Mn13Co2 (C2/m), under 7.5 GPa by r²SCAN (remark: doubtful) → magnetic moment 1.2 μB per atom
Sb3Ga3P2As4 (P3m1) by GGA-PBEsol → calculated density 4.890 g/cm^3, average nearest-neighbour interatomic distance 2.507 Å, length of lattice vector a 3.929 Å, cell parameter along the c axis 23.78 Å, ⟨d_NN⟩ (Sb site, 4-fold coordination) 2.800 Å
Cs4Tl4Te4SeS (P-1) by PET-OMat-S+D3(BJ) (machine-learned potential) → volume 42 Å³/atom
Pt2SiGe2 (R3m) by LDA (remark: doubtful: it includes the strain energy of another functional's geometry) → heat of formation 0.2 eV atom⁻¹
Nb2Ru5Ir (Pmmm) by r²SCAN → calculated density 12.57 g/cm^3, average nearest-neighbour interatomic distance 2.738 Å, length of lattice vector a 3.873 Å, b-axis lattice constant 3.881 Å, cell parameter along the c axis 7.767 Å, ⟨d_NN⟩ (Ir site, 12-fold coordination) 2.746 Å
Co5AlCu (I4mm) by AM05 → N(E) within ~0.2 eV of E_F 1.112 states/eV per atom, spin polarization P close to the Fermi level -62.00 %, maximum local spin moment 1.632 Bohr magnetons
purple plague (AuAl2), -2% isotropic strain within the (111) plane by LDA → computed band gap 0.0 eV; vs observed: unstrained AuAl2 (Fm-3m): band gap 0 eV (a metal, no gap)
ScLiAlSn (Pmmm) by SevenNet-l3i5 (machine-learned potential) (remark: doubtful: it relaxed to a cell whose proportions differ from the given one's by over 8%) → heat of formation -0.4 eV atom⁻¹